Calculated properties

compound  space group  case  functional  remark  result
the gas-phase dissociation MoCpH(CO)2⁻ → MoCp(CO)2 + H⁻  -  -  ωB97M-V//ωB97X-D3(BJ)  not checked against measurements  dissociation energy D_0 3.73 eV
trigonal NiCuSb₂ (nickel copper antimonide)  P-3m1, #164  averaged over orientations, single crystal with fully diffuse surfaces  PBEsol + a Boltzmann size-effect model  not checked against measurements; its bulk resistivity comes from a calculation that missed its lab check  square-wire resistivity at 295 K and 5 nm linewidth 31.9 μΩ-cm; square-wire resistivity at 295 K and 10 nm linewidth 20.4 μΩ-cm; square-wire resistivity at 295 K and 20 nm linewidth 14.5 μΩ-cm; square-wire resistivity at 295 K and 50 nm linewidth 11.0 μΩ-cm
GaAs(110) at zero adsorbate coverage  -  etch step (*AsF)(*F)GaF2 → the surface without it + GaF3(g) (GaF3 leaving; once the site has reacted with 3 F2), 1.35 nm² cell  RPBE//r2SCAN+rVV10  not checked against measurements  net reaction energy after product desorption 0.57 eV
non-crystalline InGaZnO₄ formed by cooling at 3 kelvin per picosecond  -  In atom (bonded to 5 O at 2.13 to 2.19 Å), defect-free, quenched sample 7  LAK on r2SCAN geometries  such values missed their lab check, which had only other elements; a learned potential made the glass; the sign means little, as η is near 1  C_Q(¹¹⁵In) 93 MHz
α-alumina  -  point defect As(Al), charge +1, spin 1/2, about C3 symmetry, nucleus: O with 3 Al at 1.89 to 2.02 Å and 1 As at 2.00 Å, 2.0 Å from the atom with the most spin, mean of 3 alike  HSE06  this charge is never the stable one; the sign means little, as η is near 1  electric quadrupole interaction constant eQV_zz/h of O-17 3.18 MHz; asymmetry parameter η 0.99
quartz (silica)  P3₂21, #154  Al(Si)-Mg(Si) pair, charge -1, atom: Al with 4 O at 1.69 to 1.88 Å, part of the defect  PBEsol ΔSCF on r2SCAN geometries  such values missed their lab check, which had only other elements  Al 2p binding energy minus that of aluminum substituting for silicon in charge state -1 0.90 eV
tetragonal germanium dioxide  -  V(Ge)-V(O) pair, charge -1, spin 1/2, about Cs symmetry, nucleus: Ge with 6 O at 1.78 to 1.95 Å, 3.34 Å from the atom with the most spin, mean of 2 alike  r2SCAN on HSE06 geometries  -  nuclear quadrupole coupling constant C_Q of ⁷³Ge 40.8 MHz; N↑ − N↓ in the atom's Voronoi cell -0.001 electrons
the aqueous cleavage of the Si-O bond of Si(OH)F2-OSiH3 (a cluster model of SiO2) by water (helped by NH4⁺)  -  3 further explicit waters, etchant at 1 mol/L, associative path  ωB97M-V/SMD//B3LYP-D4  this method missed its lab check; the change with temperature is unreliable  ΔG‡ at 80 °C (maximum rise in G from the reactants or any prior minimum) 61.9 kJ/mol; log10 of the reaction rate per bond in 1/s from the Eyring equation at 80 °C with 1 M etchant 3.7
scission of surface-bound HI into adsorbed H and I on the Si-terminated (011) plane of IrSi (Miller indices referred to axes with b < a < c)  -  -  rev-vdW-DF2  not checked against measurements  ΔE_rxn (species adsorbed separately) -1.36 eV
single He atom on freestanding graphene with a pore formed by removing one C₆ ring and replacing the 6 edge atoms with O  -  -  transition-state theory on rev-vdW-DF2 on r2SCAN+rVV10 geometries  not checked against measurements; rough, by a factor of ten or more; no tunnelling  log10(k/s⁻¹) for crossing the permeation barrier, per pore, from the gas at 1 bar and 25 °C 7.5; log10(k/s⁻¹) for crossing the permeation barrier, per pore, from the gas at 1 bar and 400 °C 7.8
aqueous reaction [BF4]⁻ + H2O → HF + [BF3(OH)]⁻  -  undissociated molecules at 1 mol/L in pure water, no explicit solvent  DLPNO-CCSD(T)/CBS//B3LYP-D4 plus ωB97M-V/SMD solvation  ωB97M-V favors borates' fluorination far too much, to judge by measurements; the continuum hydrates HF too weakly  G(products) − G(reactants) at 25 °C 50.0 kJ/mol
bare (111) face of copper  -  reaction [C4H10N]* + HfCl4 → Cl* + [C4H10N]HfCl3 at a full inhibitor layer of butylamine (bound by BuNH2 → C4H10N* + ½ H2; 6.1 per nm²), less one molecule per cell,, 1.48 nm² cell  r2SCAN+rVV10  not checked against measurements  ΔE, separated reactants → adsorbed products -1.03 eV; ΔE_r for non-interacting reactants going to non-interacting products -0.25 eV
the gas-phase reaction Pt(PF3)4 → Pt(PF3)3 + PF3  -  -  r2SCAN-D4//PBE0-D3(BJ)  not checked against measurements  bond strength as the dissociation enthalpy at T = 298 K 128.3 kJ/mol
gas-phase reaction between HfF₄ and SiH₂ yielding the insertion product Hf(SiH₂F)F₃  -  -  r2SCAN-D4//ωB97X-D3(BJ)  the same calculation in ωB97M-V missed its lab check on transition metals' reaction enthalpies  ΔH of reaction at 298 K -134.0 kJ/mol
shorted FeCAP made of (111)-oriented Pca21 Hf₀.₅Zr₀.₅O₂ and Ru(0001) electrodes  -  6 cation planes thick, ordered alloy, hcp Ru strained to fit the film, abrupt single-domain model, polarization counted from cubic fluorite, planes counted from the interface that the polarization points away from  r2SCAN+rVV10  not checked against measurements  DOS at the Fermi level in cation layer 1 0.092 per eV per cation; DOS at the Fermi level in cation layer 2 0.0054 per eV per cation; DOS at the Fermi level in cation layer 3 0.00026 per eV per cation; DOS at the Fermi level in cation layer 4 0.00035 per eV per cation; DOS at the Fermi level in cation layer 5 0.0063 per eV per cation; DOS at the Fermi level in cation layer 6 0.12 per eV per cation
H-transfer step from adsorbed CH₂CHO to the Ir(111) surface, CH₂CHO* → CH₂CO* + H*  -  -  r2SCAN+rVV10//rev-vdW-DF2  the same calculation in rev-vdW-DF2 missed its lab check  E_a from the adsorbed reactant 0.11 eV